{"compound": "(1 0 0) Ge₂Re surface", "space_group": "C2/m, monoclinic", "system": "12.0 Å thick film", "method": "LDA", "remark": "doubtful: it includes the strain energy of another functional's geometry", "surface energy per unit area [J m⁻²]": 1.87}
{"compound": "MgTe₃Zn₂", "space_group": "P3m1, trigonal", "method": "PBE", "calculated Eg^dir [eV]": 1.415}
{"compound": "CoCu", "space_group": "P3̄m1, trigonal", "system": "Ag(Cu) (next to 3 Co and 9 Cu), Ag doping level: 16.7%", "method": "PBE+rVV10L", "DOS near EF (about ±0.4 eV) [states/eV per atom]": 0.790, "spin polarization P close to the Fermi level [%]": -58.97, "total magnetization of the cell [μ_B]": 9.932, "maximum local spin moment [μ_B]": 1.713}
{"compound": "MoS₄Te₄W₃", "space_group": "Pm, monoclinic", "method": "r2SCAN+D3(BJ)", "length of lattice vector a [angstrom]": 6.104, "b [angstrom]": 3.292, "c [angstrom]": 13.41}
{"compound": "HInO2", "space_group": "Pmn21", "system": "P substituting for O (4-fold site), 1 in 16", "method": "PW91", "total magnetization of the cell [μ_B]": 1, "maximum local spin moment [μ_B]": 0.291}
{"compound": "Ge₅N₈Si", "space_group": "I4̄, tetragonal", "system": "v(Ge) (q = 0) (site 1 of 2), 28-site supercell, all Δμ = 0 relative to the elemental phases", "method": "SevenNet-l3i5 (machine-learned potential)", "E_form [eV]": 8.14}
{"compound": "HfZrS2Se2", "space_group": "P3m1", "system": "N substituting for S (next to 3 Hf), under +1% of biaxial strain in the (0001) plane, 1 in 8", "method": "PBE+D3(BJ)", "length of lattice vector a [angstrom]": 3.709, "c [angstrom]": 11.58, "average distance from the impurity site to the 3 nearest atoms [angstrom]": 2.069, "lattice volume change on a per-atom basis [%]": -1.507}
{"compound": "Cd₂HgSe₃", "space_group": "P3m1, trigonal", "method": "PET-OMat-S (machine-learned potential)", "shear modulus (VRH average) [GPa]": 14.94, "polycrystalline Young's modulus (Hill) [GPa]": 40.19, "elastic stiffness constant C11 [GPa]": 68.14, "elastic stiffness constant C12 [GPa]": 33.31, "elastic stiffness constant C13 [GPa]": 28.75, "elastic stiffness constant C33 [GPa]": 71.72}